Formula, Space group, Method, Result
Cr2RuRh, "Pmmn, orthorhombic", r2SCAN meta-GGA, C11 386 GPa; C12 97.1 GPa; C13 118 GPa; C22 323 GPa; C23 153 GPa; C33 341 GPa
Sr2NiAu3Sn4, P-4m2, r2SCAN meta-GGA, DOS at the Fermi level (SOC included) 0.49 per eV per atom
Mg3Fe3(AsO4)4, "P2_1/c, monoclinic", r²SCAN+U, distance between the nearest arsenic and oxygen atoms 1.65 Å; distance between the nearest magnesium and oxygen atoms 1.94 Å; distance between the nearest iron and oxygen atoms 2.00 Å
C15H17N3, "P-1, triclinic", r²SCAN+rVV10, electron DOS effective mass 7.0 mₑ; conduction band effective density of states Nc at 300 K 4.7e+20 per cm³; energy offset of the second conduction band from the first 0.01 eV; hole mass 11 mₑ; mdh* 10 mₑ; effective density of states for holes at T = 300 K 8.4e+20 per cm³
TaZnGa, Amm2, r2SCAN meta-GGA, ΔEf -0.23 eV per atom
B19 MoRh, "Pmma, orthorhombic", r2SCAN meta-GGA, ρλ along the worst axis 7.40 ×10⁻¹⁶ Ω m²
Sr2AuZnSn2, P-6m2, r2SCAN meta-GGA, DOS at the Fermi level (SOC included) 0.52 per eV per atom
HgCdZnF6, "P-31c, trigonal", r2SCAN meta-GGA, theoretical energy gap 2.60 eV
TmOsB4, "Pbam, orthorhombic", r2SCAN meta-GGA, "ωp 2.99 eV; square root of the mean-square Fermi velocity 5.00 ×10⁵ m/s; ρλ 29.5 ×10⁻¹⁶ Ω m²; lowest free-carrier plasma energy 2.71 eV; ωp,max 3.12 eV; resistivity–mean free path product along the best axis 25.9 ×10⁻¹⁶ Ω m²"
In2SbAs, "I-42d, tetragonal", r²SCAN+rVV10, shear modulus 25.1 GPa; elastic modulus 64.9 GPa; Poisson ratio 0.29; density 5.66 g/cm3; B 52.2 GPa; universal anisotropy index A^U 0.65
Ni3AlSi, "C2/m, monoclinic", r2SCAN meta-GGA, principal EFG component Vzz at the Al site 0.44 ×10²¹ V/m²; asymmetry parameter of the electric field gradient at Al 0.56; magnitude of e²qQ/h at the Al site 1.56 MHz; max. NQR freq. (Al) 0.445 MHz; principal EFG component Vzz at the Si site 2.53 ×10²¹ V/m²; asymmetry parameter of the electric field gradient at Si 0.37
CuSe3Br, "Pmna, orthorhombic", r2SCAN meta-GGA, mean Bader effective charge QB of Cu 0.50 e; mean Bader effective charge QB of Se 0.02 e; mean Bader effective charge QB of Br -0.58 e
Ba3YRhO6, "R-3c, rhombohedral", r2SCAN meta-GGA, occupation n_5p per Ba atom 5.8; centre of gravity of the occupied Ba 5p states with respect to the top of the valence band -11.71 eV; occupation n_4d per Y atom 1.3; centre of gravity of the occupied Y 4d states with respect to the top of the valence band -3.14 eV; occupation n_4d per Rh atom 7.4; centre of gravity of the occupied Rh 4d states with respect to the top of the valence band -2.17 eV
IrZnGa2, "Cmcm, orthorhombic", r2SCAN meta-GGA, ΔEf -0.34 eV per atom
Sr4PdAu3, "Pmm2, orthorhombic", r2SCAN meta-GGA, atomic volume 29.0 Å³ per atom
Mg3Au12Ga, P4/mmm, r2SCAN meta-GGA, DOS at the Fermi level (SOC included) 0.32 per eV per atom
PdCu2Zn3, "P4/mmm, tetragonal", r2SCAN meta-GGA, mean Bader effective charge QB of Pd -0.50 e; mean Bader effective charge QB of Cu -0.16 e; mean Bader effective charge QB of Zn 0.28 e
SrYF5, C2/c, r²SCAN with spin–orbit coupling, hole-band spin splitting 0.00 meV; valence-band spin-splitting strength αv 0.00 eV Å; conduction-electron spin splitting 0.00 meV; spin-splitting coefficient αCB 0.00 eV Å
DyCrO4, "I4_122, tetragonal", r²SCAN+U, bulk elastic modulus 144 GPa
TlRa2LaCu2O7, "Pmm2, orthorhombic", r2SCAN meta-GGA, atomic volume 15.7 Å³ per atom
MgAl2TeSe3, "P1, triclinic", r²SCAN+rVV10, B 37.6 GPa
Li6NIBr2, "C2/m, monoclinic", r2SCAN meta-GGA, avg. Bader vol. (Li) 3.9 Å3; avg. Bader vol. (N) 34.2 Å3; avg. Bader vol. (I) 54.3 Å3; avg. Bader vol. (Br) 43.7 Å3
AgSn2(PO4)3, "R-3c, rhombohedral", r²SCAN shifted to the HSE06 gap, ordinary-ray index of refraction at a wavelength of 589 nm 1.64; refractive index for 589 nm light polarised parallel to the c-axis 1.66
CrNi2Pt3, "Cmmm, orthorhombic", r2SCAN meta-GGA, bandgap calculated with spin–orbit coupling (SOC) 0.00 eV